Calculated properties

Cd2Zn2S3Te (R3m, no. 160), (11-20) surface plane, t_film = 4.0 Å; HSE06 hybrid DFT; valence band maximum below the vacuum level 6.51 eV
TaMnTe2 (P2_1/c, no. 14), two-dimensional crystal, layer number N = 1; DFT-LDA; vacuum work function 4.47 eV
V3W3Cr2 (Immm), (010) surface, 10.7 Å film; DFT (PBEsol); vacuum work function 4.85 eV
V2AlN (P6_3/mmc, no. 194), (11-20) surface plane, t_film = 7.1 Å; HSEsol; average DOS within approximately ±0.2 eV of the Fermi level 0.468 states/eV per atom